Calculated properties

With vdW-DF3-opt2, we obtain for the (11-20) LiBaP surface in P63/mmc, no. 194 (4.5 Å slab) an ionization potential (IP) of 2.27 eV.
With r2SCAN, we obtain for the (0 1 0) BaCaHgBi2 surface in Cmc21, no. 36 (9.3 Å slab) an ionization potential (IP) of 2.35 eV.
Calculations on the (0 1 0) LiMgCl2Br surface in P21/m, no. 11 (7.5 Å slab) with PBEsol yield an ionization potential (IP) of 7.63 eV.
With PBEsol, we obtain for the (010) surface of Cs2K2OsO4 in C2/m (6.4 Å film) an ionization potential (IP) of 1.35 eV.
With rev-vdW-DF2, we obtain for the (1 0 0) YSc4N5 surface in I4/m, no. 87 (14.4 Å slab) an ionization potential (IP) of 3.77 eV.
Calculations on the (1 0 0) RbSrCl2Br surface in P4/mbm, no. 127 (3.8 Å slab) with MVS yield an ionization potential (IP) of 6.66 eV.
Calculations on the (1 0 0) Hg2As3Br surface in C2/c, no. 15 (8.0 Å slab) with HISS yield an ionization potential (IP) of 5.81 eV.
With PBEsol, we obtain for the (0 1 0) BaTeI surface in Immm, no. 71 (13.0 Å slab) an ionization potential (IP) of 4.80 eV.
Calculations on the (10-11) surface of Sc6ReO12 in R-3 (11.7 Å film) with r2SCAN yield an ionization potential (IP) of 5.04 eV.
Calculations on a two-dimensional crystal of WMo3Se4Te4 with PBEsol (remark: doubtful) yield an ionization potential (IP) of 5.48 eV.
With r2SCAN, we obtain for the (0 0 1) KZrF5 surface in Immm, no. 71 (9.1 Å slab) an ionization potential (IP) of 9.92 eV.
Calculations on the (110) surface of In3P2Sb in Cmc21 (8.4 Å film) with PBEsol yield an ionization potential (IP) of 5.15 eV.
With LDA, we obtain for the (100) surface of Li2CdSiS4 in I-4 (14.0 Å film) an ionization potential (IP) of 5.90 eV.
Calculations on the (1 0 0) CsTiSeS2 surface in P-1, no. 2 (21.5 Å slab) with AM05 yield an ionization potential (IP) of 4.74 eV.
Calculations on the (100) surface of RbBaBr3 in Pmmn (4.9 Å film) with HSE12s yield an ionization potential (IP) of 7.34 eV.
Calculations on the (110) surface of Ge in P42/mnm (9.2 Å film, hydrogen-capped) with HSE06 yield an ionization potential (IP) of 5.55 eV.
Calculations on a sheet of YI3 with vdW-DF-cx yield an ionization potential (IP) of 6.57 eV.
Calculations on the (100) surface of SrAl2TiO6 in C2/c (7.8 Å film) with TM yield an ionization potential (IP) of 6.93 eV.
Calculations on a (11-20)-oriented slab of RbCrVCl6 (thickness ~9 Å, I replacing the outermost Cl atoms) with r2SCAN yield an ionization potential (IP) of 5.50 eV.
With TASK, we obtain for the (0 0 1) Li4SeO5 surface in C2/c, no. 15 (11.6 Å slab) an ionization potential (IP) of 5.59 eV.
With HISS, we obtain for the (1 0 0) ordered InP0.5As0.5 surface in Pmn21, no. 31 (10.6 Å slab) an ionization potential (IP) of 5.67 eV.
With PBEsol, we obtain for the (0 1 0) Y2ScIn3Se6 surface in C2/m, no. 12 (12.0 Å slab) an ionization potential (IP) of 3.72 eV.
With HSE06, we obtain for the (110) surface of Fr2ScAgCl6 in Fm-3m (11.0 Å film) an ionization potential (IP) of 7.64 eV.
Calculations on the (0 1 0) TlF surface in Pmmn, no. 59 (13.3 Å slab) with HSE06 yield an ionization potential (IP) of 6.20 eV.
With HSE06+D3, we obtain for a sheet of SrTl2O2 in R-3m (2 layers) an ionization potential (IP) of 5.45 eV.
Calculations on the (010) surface of wolframite-type ScNbO4 in P2/c (11.3 Å film) with r2SCAN yield an ionization potential (IP) of 7.34 eV.
With PBEsol, we obtain for the (1 0 0) Cu2O surface in Cmcm, no. 63 (11.0 Å slab) an ionization potential (IP) of 5.31 eV. When Cu2O (Pn-3m) is measured, the ionisation energy is 5.15 eV (photoemission threshold).
With r2SCAN, we obtain for the (1 0 0) NaAgN2O4 surface in Fdd2, no. 43 (9.6 Å slab) an ionization potential (IP) of 5.79 eV.
With rVV10, we obtain for a two-dimensional crystal of Sn2HfF8 in C2/m, no. 12 (number of layers: 1) an ionization potential (IP) of 6.72 eV.
Calculations on the (11-20) RbGaPH surface in P3m1, no. 156 (7.9 Å slab) with r2SCAN yield an ionization potential (IP) of 3.77 eV.
With PBEsol, we obtain for N substituting for O in a sheet of Pb2CdO2I2 (1 in 10) an ionization potential (IP) of 5.53 eV.
Calculations on the (001) surface of alpha-TeVO4 in P21/c (18.1 Å film) with HSE12 yield an ionization potential (IP) of 7.10 eV.